Simulation summary

According to BEEF-vdW, BaBi₂ [Fd3̄m] has a formation energy from the elements of -0.6 eV atom⁻¹.
According to r2SCAN meta-GGA, Ta₂ReS₂Se₄ [P3m1] has a calculated band gap of 0.0 eV.
At the PET-MAD-S 1.6 (machine-learned potential) level, V2Ta2Mo3 [C2/m] (remark: without LO-TO splitting) shows a highest Γ-point phonon frequency of 240 cm⁻¹.
At the BEEF-vdW level, Ag3TlHfS4 [P-43m] shows a m_e* of 0.52 mₑ.
At the HSE06 hybrid DFT level, YScTi₂V₂Ir₄ [C222] (-4.5% biaxial strain in the (001) plane, other dimensions held) shows a N(E) within ~0.2 eV of E_F of 0.425 states/eV per atom, a strain energy of 103.3 meV per atom and a mean in-plane stress σ_∥ (positive = tensile) of -22.79 GPa.
According to r2SCAN+SOC, Zr3Pt2NiGe3 [P3m1] has a hole effective mass m_h* harmonically averaged over directions of 0.484 mₑ.
According to GGA-PBEsol, Zn₅HgSiO₈ [Immm] has an atomic volume of 11 Å3/atom.
At the GGA-PBEsol level, In₈Al [I4/mmm] shows a frequency of the lowest Γ-point optical mode (negative values denote imaginary frequencies) of 22.75 cm⁻¹.
At the r2SCAN meta-GGA level, TaRh₂ [Cmmm] (+1.5% biaxial strain in the (100) plane) shows an atomic volume of 15 Å3/atom.
At the r2SCAN+D3(BJ) level, C₁₂H₁₆NiO₂S₈ [P1̄] (remark: doubtful) shows a hole effective mass m_h* harmonically averaged over directions of 1.649 mₑ.
At the rev-vdW-DF2 level, zirconium disulphide [R3̄m] shows an elastic modulus C33 of 34.51 GPa, an elastic modulus C44 of 3.52 GPa and a Poisson's ratio (Hill) of 0.286.
According to HSE06 hybrid DFT, Hf₂TaTiO₈ [C222] has a largest single-site spin moment (m_max) of 0.868 Bohr magnetons.